Calculated properties

| compound | case | method | elevation of F relative to its starting height at an elapsed time of 8.32 fs [Å] | elevation of F relative to its starting height at an elapsed time of 18.15 fs [Å] | elevation of F relative to its starting height at an elapsed time of 28.29 fs [Å] | elevation of F relative to its starting height at an elapsed time of 43.67 fs [Å] | elevation of F relative to its starting height at an elapsed time of 62.07 fs [Å] |
|---|---|---|---|---|---|---|---|
| initially bare Cu(111), then modified (added F: 6.1 per nm²) | recoil ejection of F from the surface, kick along the outward normal to the F atom, which has 3 F-Cu bonds to the surface and is outermost, 0.66 nm² cell at 0 K, one trajectory after a recoil of 4.32 eV | r²SCAN molecular dynamics | 0.53 | 1.06 | 1.50 | 2.03 | 2.57 |